Simulation summary

Ba2LuWO6 (P4/mmm), P4/mmm order with 33% unlike pairs by DFT (r2SCAN) => V/N 14.7 Å³/atom
Bi6Se4S2Te3 (P-1) by GFN1-xTB (tight binding) => energy per atom referenced to the Cm atomic arrangement 0.774 meV per atom